crystal, space group, theory, calculated band gap [eV]
CaBi4Cu3O12, Im-3, r²SCAN, 0.00
NiPd2, Pnma, HSE, 0.00
CeRuH5, Immm, HSE, 1.30
C8H20N2O4, P-1, HSE, 5.48
LiLa2IrO6, P21/c, HSE, 1.59
TlMgBr2Cl, P4/mmm, HSE, 4.37
Hg2BrF3, C2/m, HSE, 2.44
MnNb2Te6, C2/m, r2SCAN+rVV10, 0.00
Ce4ThN5H4, I-4, HSE, 0.31
K2CeSi3O9, P6_3/m, r²SCAN, 2.38
NiRhO2, R-3m, HSE, 0.00
Ag4MgMo2Te8O24, P1, r2SCAN+U, 1.94
MnMoS4, Cmm2, HSE, 0.23
K6Ti2O7, P2_1/c, HSE, 5.03
Fe3W(PO4)6, R3, HSE, 0.00
Ca2AgScTe4, P2/m, HSE, 0.86